With a model fitted to full electron-phonon transport (PBEsol, on bands fitted to HSE06's, with spin-orbit coupling), we obtain for the thorium phosphide Th3P4 (I-43d) (carriers: holes) a maximum p-type power factor of 25 μW/(cm K²). Calculations on Sn3AgPt2Zr2Tm (P3m1) (carriers: holes) with a model fitted to full electron-phonon transport (PBEsol, on bands fitted to HSE06's) yield a maximum p-type power factor of 22 μW/(cm K²). Calculations on AgTmGeTe3 (P3m1) (carriers: holes) with a model fitted to full electron-phonon transport (PBEsol, on bands fitted to HSE06's) yield a maximum p-type power factor of 18 μW/(cm K²). Calculations on ordered LiIn0.75Al0.25Si (P-43m) (carriers: holes) with a model fitted to full electron-phonon transport (PBEsol, on bands fitted to HSE06's, with spin-orbit coupling) yield a maximum p-type power factor of 67 μW/(cm K²).